Simulation summary

## hexagonal Laves phase Os$_{2}$Sc
r²SCAN+rVV10, corrected for spin-orbit coupling results
ΔE$_{f}$: -0.4 eV atom⁻¹

## NbBr$_{5}$ in P-1
LDA results
ΔE$_{f}$: -0.8 eV atom⁻¹
experimental value: NbBr5 (phase not stated): formation enthalpy -556.05 kJ/mol (single crystal, 298 K, direct bromination calorimetry)

## SnCu$_{2}$Tl$_{2}$S$_{4}$ in Ibam
rev-vdW-DF2 results
ΔE$_{f}$: -0.4 eV atom⁻¹

## α-Cd$_{3}$As$_{2}$ in I4$_{1}$/acd
SCAN results
ΔE$_{f}$: -0.1 eV atom⁻¹
experimental value: formation enthalpy -41.84 kJ/mol (tetragonal, 298 K)

## InAlP2 in I-42d
BLYP results
ΔE$_{f}$: -0.6 eV atom⁻¹

## Nb$_{2}$K$_{3}$AsSe$_{11}$ in Cc
PBE0 results
ΔE$_{f}$: -0.8 eV atom⁻¹

## rock-salt TiC in Fm-3m
PBE results
ΔE$_{f}$: -0.8 eV atom⁻¹
experimental value: formation enthalpy -185 kJ/mol (NaCl type, 298 K)

## LuSi in Cmcm
PBE0 results
ΔE$_{f}$: -0.8 eV atom⁻¹